Computed values

a Ge dangling bond (backed by three Ge) with added F near the interface of HfO2 on Ge(001) (0.6 Å into the Ge from interface 2, the lower (001) face of Ge against HfO2) was studied in r2SCAN (remark: one site in one model; shallow levels aren't counted; a lower structure may be missing; the passivant also bonds to other atoms), where its stable charge across the gap of Ge equals 0.00 e.
a Ge dangling bond (backed by three Ge) with added H near the interface of GeO2 on Ge(001) (model 2) (2.3 angstroms inside the germanium from interface 1) was studied in r2SCAN (remark: one site in one model; shallow levels aren't counted; a lower structure may be missing), where its stable charge across the gap of Ge equals 0.00 e.